DFT results

| crystal | space group | case | theory | remark | substitution energy [eV] |
|---|---|---|---|---|---|
| niobium molybdenum nitride Nb<sub>2</sub>MoN<sub>3</sub> | P-6m2 | S<sub>N</sub> (next to 3 Mo and 3 Nb), 1 of 12 replaced | LAK | doubtful: it includes the strain energy of another functional's geometry | 2.00 |
| Ti2SiGe | Pmmm | Ga substituting for Ge, under -1.2% of biaxial strain in the (100) plane (on the ordered crystal's own axes), 1 in 8 | r²SCAN+D3(BJ) | - | 0.06 |
| Ga<sub>5</sub>AlP<sub>5</sub>As | Pm | Sn<sub>Ga</sub> (site 1 of 5), 1 of 10 replaced | MACE-MPA-0+D3(BJ) (machine-learned potential) | - | 0.99 |
| CuPt-ordered GaAlAs<sub>2</sub> | - | Cd<sub>Ga</sub>, 1 of 7 replaced | DFT (PBEsol) | - | 1.23 |
| GeSi<sub>2</sub>C<sub>2</sub>Sn | P3m1 | N<sub>C</sub> (site 4 of 4), 1 of 12 replaced | SevenNet-l3i5 (machine-learned potential) | - | -1.12 |
| SnSSe | P3m1 | As substituting for S (site 2 of 2), 1 in 8 | revTPSS | doubtful: it includes the strain energy of another functional's geometry | 1.77 |
| gallium selenide GaSe | - | Bi<sub>Se</sub> in a sheet, 1 of 18 replaced | r2SCAN meta-GGA | doubtful: it includes the strain energy of another functional's geometry | 2.65 |
| TiMoS3Se | P3m1 | As substituting for S (site 3 of 3), 1 in 12 | DFT-LDA | - | 2.30 |
| 1T-TiSe2 | P-3m1 | Ta substituting for Ti, under -3.6% of biaxial strain in the (0001) plane, 1 in 9 | r2SCAN meta-GGA | doubtful: it includes the strain energy of another functional's geometry | 0.99 |
| Ag3Al4 | I4/mmm | Au substituting for Ag (next to 12 Ag), 1 in 15 | DFT (PBEsol) | - | -0.16 |
| SrAlSnH | P3m1 | Si substituting for Sn, 1 in 9 | TPSS | doubtful: it includes the strain energy of another functional's geometry | 0.10 |
| α-LiGaO<sub>2</sub> | R-3m | F<sub>O</sub>, 1 of 14 replaced | WC | doubtful: it includes the strain energy of another functional's geometry | 1.54 |
| magnesium zinc oxide Mg<sub>3</sub>Zn<sub>2</sub>O<sub>5</sub> | I4/mmm | In<sub>Mg</sub> (site 1 of 2), 1 of 15 replaced | DFT (PBEsol) | - | 4.54 |
| intermetallic ScTaMo<sub>4</sub> | F-43m | W<sub>Ta</sub>, 1 of 4 replaced | DFT (PBE) | - | 0.82 |
| As<sub>2</sub>Se<sub>3</sub> | - | S<sub>Se</sub> (site 3 of 3) in a sheet, 1 of 18 replaced | DFT (PBE) | - | 0.06 |
| Ce2ZrS6 | P-3m1 | Y substituting for Ce, 1 in 8 | MACE-MPA-0+D3(BJ) (machine-learned potential) | - | 0.49 |
| Br1 K1 O3 | R3m, No. 160 | Rb replacing K, 1-in-7 replacement | r²SCAN+D3(BJ) | doubtful: it includes the strain energy of another functional's geometry | -0.05 |
| zircon-type HfSiO<sub>4</sub> | - | N<sub>O</sub>, 1 of 24 replaced | r2SCAN meta-GGA | doubtful: it includes the strain energy of another functional's geometry | 5.33 |
| cubic Y<sub>2</sub>O<sub>3</sub> | - | Ti<sub>Y</sub> (site 2 of 2), 1 of 16 replaced | DFT-LDA | doubtful: it includes the strain energy of another functional's geometry | 2.77 |
| icosahedral boron arsenide (B<sub>6</sub>As) | - | Te<sub>As</sub>, 1 of 4 replaced | DFT (PBE) | doubtful: it includes the strain energy of another functional's geometry | 2.99 |
| SiGe | Imm2 | Bi<sub>Ge</sub>, 1 of 16 replaced | RPBE | doubtful: it includes the strain energy of another functional's geometry | 1.27 |
| hafnium zirconium titanium nitride HfZrTiN<sub>3</sub> | P3m1 | F<sub>N</sub> (next to 3 Ti and 3 Zr), 1 of 12 replaced | LAK | doubtful: it includes the strain energy of another functional's geometry | -0.11 |
| hcp In | - | Al<sub>In</sub>, 1 of 36 replaced | r2SCAN meta-GGA | doubtful: it includes the strain energy of another functional's geometry | 0.60 |
| titanium oxide TiO<sub>2</sub> | Fd-3m | Ga<sub>Ti</sub>, 1 of 8 replaced | revPBE | doubtful: it includes the strain energy of another functional's geometry | 6.25 |